We ran r2SCAN meta-GGA on a single Na impurity atom in a bond-switched amorphous SiO2 network at ordinary density (q = 0, average of the lowest-energy sites of the cells) (remark: this method missed its lab check; the glass is a bond-switching model; charge or spin leaves the guest in some cells) and found that its nearest-neighbour distance from Na is 2.49 Å.